Calculated properties

According to vdW-DF2, Bi_S (site 2 of 10) in AgZn3InS5 in P1 (substituted fraction x = 1/20) (remark: doubtful: it includes the strain energy of another functional's geometry) has a substitution energy of 3.14 eV.
According to HSE06, Pt_Ge in chalcopyrite zinc germanium diarsenide (substituted fraction x = 1/8) (remark: doubtful: it includes the strain energy of another functional's geometry) has a substitution energy of 1.21 eV.
According to SevenNet-l3i5 (machine-learned potential), Lu_Mn in MnFe2Si in Fm-3m (substituted fraction x = 1/8) has a substitution energy of 1.00 eV.
According to HSE06, Ta substituting for Zr in Sc2ZrAl6 in P6/mmm (1 in 6) has a substitution energy of 1.46 eV.
According to optB86b-vdW, Mn_Ti (14-fold site) in Ti5Ni3 in P4/mmm (substituted fraction x = 1/20) (remark: doubtful: it includes the strain energy of another functional's geometry) has a substitution energy of 0.47 eV.
At the HSE06 level, Zn_Ge in TaGe2 (tantalum digermanide) in P3212 (substituted fraction x = 1/18) shows a substitution energy of 0.04 eV.
According to HSE06, Ir_In in delafossite silver indium oxide in R-3m (substituted fraction x = 1/7) (remark: doubtful: it includes the strain energy of another functional's geometry) has a substitution energy of 2.47 eV.
At the optPBE-vdW level, W_Cr in CrFeAs in P-62m (substituted fraction x = 1/9) (remark: not the ground state; doubtful: it includes the strain energy of another functional's geometry) shows a substitution energy of 0.34 eV.